| Crystal | Symmetry | Case | Functional | Remark | Result |
|---|---|---|---|---|---|
| HfZrO4 | Pc | Al on Hf's site next to Y on Hf's site, polar orthorhombic phase, Hf and Zr in alternate (001) planes, charge -1, spin 1/2, about C1 symmetry, nucleus: O with 1 Al at 1.90 Å, 1 Zr at 2.33 Å and 1 Y at 2.56 Å, with the most spin | DFT-HSE06 | this charge is never the stable one | spin-up minus spin-down p occupation in the atom's PAW sphere 0.593 electrons |
| aqueous cleavage of the Si-Si bond of SiH(NH2)2-SiH3 (a cluster model of silicon-rich nitride) by water | - | model with 3 extra explicit waters, reacting associatively in pure water | ωB97M-V/SMD//B3LYP-D4 | this method missed its lab check | Gibbs free energy barrier at 25 °C (largest rise from the reactants or any preceding minimum) 74.7 kJ/mol; decadic logarithm of the Eyring–Polanyi rate per bond in s⁻¹ at 25 °C in neat water -0.3 |